Calculated properties

TiSi2 (titanium disilicide) (space group Fddd) (C54, lattice parameters b < a < c, under purely uniaxial tensile stress in the [001] direction) was studied in r2SCAN meta-GGA (remark: past the first instability in r2SCAN), where its lowest phonon frequency (over a small supercell's wavevectors without the translations, negative if imaginary, at 10% tensile strain) equals 1.72 THz and its lowest phonon frequency (over a small supercell's wavevectors without the translations, negative if imaginary, at 17.5% tensile strain) equals -4.40 THz.

Within ωB97M-V//PBE0-D3(BJ), the gas-phase reaction Sb(OH)3 → Sb(OH)2 + OH (remark: not checked against measurements) is found to have a bond dissociation enthalpy at 298 K of 376.5 kJ/mol, a Gibbs energy of reaction at 298 K and 1 bar of 330 kJ/mol, a Gibbs energy of reaction at 500 K and 1 bar of 299 kJ/mol and a Gibbs energy of reaction at 700 K and 1 bar of 268 kJ/mol.

Tetraisopropoxohafnium adsorbed on a full inhibitor layer of acetic acid (bound by AcOH + NH2* → C2H3O2* + NH3; 4.3 per nm²) on a-Si3N4 with an areal density of 4.3 per nm² for NH2 and 4.3 per nm² for NH (in-plane cell area 1.16 nm²) was studied in r2SCAN+rVV10 (remark: crowded by its periodic images; one patch of a glass that a learned potential made; the slab has a lower form), where its shortest distance from the molecule's Hf to an inhibitor's O equals 2.39 Å, its height of the precursor's Hf above the undisturbed layer's top heavy atom equals 1.4 Å and its net Bader charge of the adsorbed molecule equals 0.00 e.

gaseous ZrCl2(NMe2)2 (name: dichlorobis(dimethylamido)zirconium) was studied in ωB97X-D3(BJ), where its N-Zr-N angle equals 106 degrees.

Within transition-state theory on ωB97M-V//PBE0-D3(BJ), the gas-phase reaction MoI4 + H2 → MoHI3 + HI (remark: not checked against measurements; oxidative addition wasn't searched) is found to have a log10 of the rate per molecule in s⁻¹ under 100 Pa of the co-reactant (200 °C) of -8.1, a log10 of the rate per molecule in s⁻¹ under 100 Pa of the co-reactant (300 °C) of -5.8 and a log10 of the rate per molecule in s⁻¹ under 100 Pa of the co-reactant (400 °C) of -4.2.

Within optB88-vdW//r2SCAN+rVV10, the reaction MoO2Cl2 → MoOCl2* + O* at a full inhibitor layer of phenol (bound by phenol → C6H5O* + ½ H2; 2.6 per nm²) on bare Mo(110) (1.54 nm² cell) (remark: not checked against measurements; from a constrained structure, not a true saddle) is found to have a transition-state energy (relative to the separated reactants) of -0.56 eV, an activation barrier (from the adsorbed state) of 0.12 eV and a shift of the transition-state energy by the inhibitor (inhibited less uninhibited surface, each at its best site) of 4.07 eV.

Within r2SCAN meta-GGA, an O atom (bonded to 1 In, 1 Ga and 1 Zn; 3.02 Å from the defect) at an O vacancy (charge 0; the missing O was bonded to 1 In and 3 Zn; nearest metals Zn at 1.7 Å, Zn at 1.9 Å, In at 2.0 Å, Zn at 2.5 Å and Ga at 3.5 Å) in amorphous InGaZnO4 (remark: not checked against measurements; a learned potential made the glass; it may ionize in a larger cell; with the core hole its sign may differ) is found to have an initial-state O 1s binding-energy shift (relative to its element's mean in the defect-free film) of -0.67 eV and an initial-state O 1s binding-energy shift (relative to the same atom without the defect) of 0.02 eV.

Within detailed balance with unit sticking on optB88-vdW//rev-vdW-DF2, atomic Br adsorbed on Hf/N-terminated HfN(100) (remark: the same calculation in rev-vdW-DF2 missed its lab check on binding energies; the program warned about an electronic state) is found to have a log10 of the desorption rate constant in s⁻¹ (200 °C) of -32.0, a log10 of the desorption rate constant in s⁻¹ (300 °C) of -24.0 and a log10 of the desorption rate constant in s⁻¹ (400 °C) of -18.4.

The etch step (*Si)Si(OH)3 + OH(g) → *Si• + Si(OH)4(g) (OH• breaking the last Si-Si back bond; once the site has reacted with 2 H2O) on Si(111), with one H on each top Si atom (1.15 nm² cell) was studied in r2SCAN+rVV10, where its zero-point correction to the reaction energy (from the separated reactants to the separated products) equals 0.12 eV.

gaseous CoOBr2 (name: dibromooxocobalt) was studied in ωB97X-D3(BJ), where its zero-point energy equals 0.119 eV.

the gas-phase dissociative electron attachment e⁻ + SnMe3(NMe2) → SnMe3⁻ + NMe2 was studied in r2SCAN-D4//ωB97X-D3(BJ) (remark: not checked against measurements), where its thermochemical threshold energy at 0 K equals 0.91 eV.

The mean line of the regular Al atoms inside the Al0.5Ga0.5N in a stack of fully strained Al0.5Ga0.5N epilayer on GaN(0001) was studied in HSE06 ΔSCF (remark: one small model of the interface; the alloy is an ordered stand-in), where its core-level Al 2p binding energy (from the valence band maximum of GaN, calibrated to one measured line) equals 71.69 eV.